Computed values

[ωB97M-V/SMD//B3LYP-D4] transition state in the aqueous oxidation of the Si-H bond of Si(CH3)3-H (a cluster model of hydrogen-rich SiC or SiCO) by H2O2, 3 further explicit waters, etchant at 1 mol/L, one-step oxidation; at this point: Si-O forms, H-O forms, Si-H breaks, O-O breaks and 4 H transfers (remark: probably too high, as this functional overestimates saddles with a long O-O bond): WBI of the Si–H bond to the leaving group = 0.55, intrinsic atomic orbital (IAO) charge on the Si center = 1.32 e, charge of the departing H atom in the intrinsic atomic orbital basis = -0.04 e, forming-bond Si–O Wiberg index = 0.10